First-principles data

r²SCAN + spin-orbit coupling + Boltzmann transport with a constant mean free path gives TaCoB$_2$ (Pnma) (r2SCAN-optimized geometry with lattice parameters b < a < c) (remark: not checked against measurements) a transverse Lorentz-force magnetoresistance Δρ/ρ (mean over three axes, B × MFP = 100 T nm) of 2.6 %, a transverse Lorentz-force magnetoresistance Δρ/ρ (mean over three axes, B × MFP = 1000 T nm) of 90 %, an orbital Δρ/ρ (B ∥ I, three-axis average, Bℓ = 100 T nm) of 0.74 % and an orbital Δρ/ρ (B ∥ I, three-axis average, Bℓ = 1000 T nm) of 16 %.
r²SCAN + spin-orbit coupling + Boltzmann transport with a constant mean free path predicts that YPtSn (Pnma) (r2SCAN-optimized geometry with lattice parameters b < a < c) (remark: not checked against measurements) has a transverse Lorentz-force magnetoresistance Δρ/ρ (mean over three axes, B × MFP = 100 T nm) of 3.2 %, a transverse Lorentz-force magnetoresistance Δρ/ρ (mean over three axes, B × MFP = 1000 T nm) of 81 %, an orbital Δρ/ρ (B ∥ I, three-axis average, Bℓ = 100 T nm) of 1.3 % and an orbital Δρ/ρ (B ∥ I, three-axis average, Bℓ = 1000 T nm) of 22 %.
HSE06 + Boltzmann transport with a constant mean free path gives La2Te5 (Cmcm) (r2SCAN structure, axes a < c < b) (remark: not checked against measurements; without dispersion, so weakly bound layers or chains may lie too far apart) a transverse Lorentz-force magnetoresistance Δρ/ρ (mean over three axes, B × MFP = 100 T nm) of 3.4 %, a transverse Lorentz-force magnetoresistance Δρ/ρ (mean over three axes, B × MFP = 1000 T nm) of 190 %, an orbital Δρ/ρ (B ∥ I, three-axis average, Bℓ = 100 T nm) of 5.6 % and an orbital Δρ/ρ (B ∥ I, three-axis average, Bℓ = 1000 T nm) of 23 %.
PBEsol + Boltzmann transport with a constant mean free path gives B2 MgTl (r2SCAN-relaxed structure) (remark: not checked against measurements) a transverse Lorentz-force magnetoresistance Δρ/ρ (mean over three axes, B × MFP = 100 T nm) of 1.6 %, a transverse Lorentz-force magnetoresistance Δρ/ρ (mean over three axes, B × MFP = 1000 T nm) of 40 %, an orbital Δρ/ρ (B ∥ I, three-axis average, Bℓ = 100 T nm) of 0.75 % and an orbital Δρ/ρ (B ∥ I, three-axis average, Bℓ = 1000 T nm) of 13 %.
PBEsol + Boltzmann transport with a constant mean free path predicts that LuNiSn$_4$ (Cmmm) (r²SCAN geometry, a < c < b setting) (remark: not checked against measurements) has a transverse Lorentz-force magnetoresistance Δρ/ρ (mean over three axes, B × MFP = 100 T nm) of 6.2 %, a transverse Lorentz-force magnetoresistance Δρ/ρ (mean over three axes, B × MFP = 1000 T nm) of 120 %, an orbital Δρ/ρ (B ∥ I, three-axis average, Bℓ = 100 T nm) of 2.7 % and an orbital Δρ/ρ (B ∥ I, three-axis average, Bℓ = 1000 T nm) of 27 %.
r²SCAN + Boltzmann transport with a constant mean free path predicts that NbSe$_3$ (niobium triselenide) (P2$_1$/m) (r2SCAN-optimized geometry with lattice parameters b < a < c) (remark: not checked against measurements; without dispersion, so weakly bound layers or chains may lie too far apart) has a transverse Lorentz-force magnetoresistance Δρ/ρ (mean over three axes, B × MFP = 100 T nm) of 2.9 %, a transverse Lorentz-force magnetoresistance Δρ/ρ (mean over three axes, B × MFP = 1000 T nm) of 160 %, an orbital Δρ/ρ (B ∥ I, three-axis average, Bℓ = 100 T nm) of 1.0 % and an orbital Δρ/ρ (B ∥ I, three-axis average, Bℓ = 1000 T nm) of 23 %.
PBEsol + Boltzmann transport with a constant mean free path predicts that NbOsTe$_4$ (Pmn2$_1$) (r2SCAN-relaxed structure, a < b < c) (remark: not checked against measurements; without dispersion, so weakly bound layers or chains may lie too far apart) has a transverse Lorentz-force magnetoresistance Δρ/ρ (mean over three axes, B × MFP = 100 T nm) of 2.5 %, a transverse Lorentz-force magnetoresistance Δρ/ρ (mean over three axes, B × MFP = 1000 T nm) of 89 %, an orbital Δρ/ρ (B ∥ I, three-axis average, Bℓ = 100 T nm) of 0.58 % and an orbital Δρ/ρ (B ∥ I, three-axis average, Bℓ = 1000 T nm) of 10 %.
HSE06 + Boltzmann transport with a constant mean free path gives LuPtGe (Pnma) (r2SCAN structure, axes b < a < c) (remark: not checked against measurements) a transverse Lorentz-force magnetoresistance Δρ/ρ (mean over three axes, B × MFP = 100 T nm) of 2.2 %, a transverse Lorentz-force magnetoresistance Δρ/ρ (mean over three axes, B × MFP = 1000 T nm) of 46 %, an orbital Δρ/ρ (B ∥ I, three-axis average, Bℓ = 100 T nm) of 1.3 % and an orbital Δρ/ρ (B ∥ I, three-axis average, Bℓ = 1000 T nm) of 24 %.